Computed values

ilmenite-type NiMnO3
functional: DFT (PBE)
remark: not the ground state; doubtful: the gap is so narrow that the bands may be inverted
mean electron effective mass: 2.29 electron masses

GeSi2N4 [Imma]
functional: MACE-MPA-0 (machine-learned potential)
volume: 9.0 Å³ per atom

bcc Fe [Im-3m], +2.25% uniaxial strain along [110]
functional: SCAN
net magnetic moment: 2.54 μB per atom
measured: unstrained Fe (Im-3m): saturation moment per atom = 2.22 μB (from saturation magnetisation)

In3NPAs [P3m1]
functional: PET-OMat-S (machine-learned potential)
shear modulus (Hill average): 27.23 GPa
Young's modulus (Hill average): 71.27 GPa
elastic constant C11: 97.72 GPa
elastic constant C12: 40.88 GPa
elastic constant C13: 39.41 GPa
elastic constant C33: 127.5 GPa

Al2YLaO6 [I-42m]
functional: DFT-LDA
mean electron effective mass: 0.64 electron masses

TaW2 [Fmmm], +2.4% biaxial strain in the (001) plane
functional: r2SCAN+SOC
density of states within about 0.2 eV of the Fermi level: 0.470 states/eV per atom
mean Fermi velocity: 6.900 10⁵ m/s
energy relative to the unstrained cell: 22.63 meV/atom
mean in-plane stress, positive in tension: 8.637 GPa

Sn4S5Se3 [P3m1], under biaxial strain of +2.4% in the (0001) plane, other dimensions fixed
functional: PBE+D3(BJ)
remark: doubtful
hole mass (harmonic mean over directions): 0.722 m_e

tetragonal lead titanium oxide [P4mm], [110] axis strained uniaxially by -0.8%
functional: GW (G0W0@LDA)
calculated band gap: 3.22 eV